{"compound": "Sr6TiO8 (strontium titanium oxide)", "space_group": "Fm-3m", "method": "PBEsol", "K_0 [GPa]": 98}
{"compound": "Ti2MoNi", "space_group": "P4/mmm", "method": "HSE03+SOC", "lowest Γ-point phonon frequency excluding acoustic modes (imaginary reported as negative) [cm⁻¹]": 94.44}
{"compound": "intermetallic Hf3Ru2Pt", "space_group": "P4/mmm", "method": "PBEsol", "density of states N(E) averaged over approximately E_F ± 0.2 eV [states/eV per atom]": 0.552, "shear modulus (VRH average) [GPa]": 62.98, "modulus of elasticity (Hill average) [GPa]": 171.3, "elastic stiffness c11 [GPa]": 300.0, "elastic stiffness c12 [GPa]": 144.3, "elastic stiffness c13 [GPa]": 176.7}
{"compound": "NiAlGe (nickel aluminum germanide)", "space_group": "P4/nmm", "method": "MACE-MPA-0 (machine-learned potential)", "ΔH_f [eV per atom]": -0.3}
{"compound": "Mn2PdGe", "space_group": "P4/mmm", "method": "HSE06", "calculated band gap E_g [eV]": 0.0}
{"compound": "SrCu2S2 (strontium copper sulfide)", "space_group": "I4/mmm", "method": "PET-MAD-S 1.6 (machine-learned potential)", "lowest Γ-point phonon frequency excluding acoustic modes (imaginary reported as negative) [cm⁻¹]": 80.94}
{"compound": "MgMn2O8 (magnesium manganese oxide)", "space_group": "P-3m1", "method": "rVV10", "remark": "doubtful", "harmonic average of the effective mass of holes over crystal directions [m_0]": 2.520}
{"compound": "Si3MoRu2", "space_group": "P4/mmm", "method": "PBEsol", "density of states N(E) averaged over approximately E_F ± 0.4 eV [states/eV per atom]": 0.492, "maximum phonon frequency at Γ (simulation cell) [cm⁻¹]": 431.4}
{"compound": "Zr4Se3S", "space_group": "I4mm", "method": "PET-OMAD-S (machine-learned potential)", "K_0 [GPa]": 82}
{"compound": "Y2Zn", "space_group": "I4/mcm", "method": "HSE06", "density of states N(E) averaged over approximately E_F ± 0.2 eV [states/eV per atom]": 1.026}
{"compound": "Ba3LaY3O9", "space_group": "R3", "method": "MGGAC", "harmonic average of the effective mass of holes over crystal directions [m_0]": 1.722}
{"compound": "hexagonal-diamond germanium", "system": "shear strain of +4.5% between the [0001] and [11-20] directions", "method": "BEEF-vdW", "calculated band gap E_g [eV]": 0.0}
{"compound": "intermetallic Sc2CoAl8", "space_group": "P4/mmm", "method": "r²SCAN", "calculated band gap E_g [eV]": 0.0}
{"compound": "HfNb3S8", "space_group": "C2/m", "method": "vdW-DF3-opt2", "ΔH_f [eV per atom]": -1.3}
{"compound": "indium(II) selenide", "space_group": "Pnnm", "experiment": "InSe (rhombohedral, R3m): smallest direct gap 1.35 eV", "method": "HSE06", "calculated lowest direct band-gap energy E_dir [eV]": 2.009}
{"compound": "La3AuS6 (lanthanum gold sulfide)", "space_group": "P-1", "system": "-3.6% biaxial strain parallel to (001)", "method": "HSE06", "calculated band gap E_g [eV]": 1.3}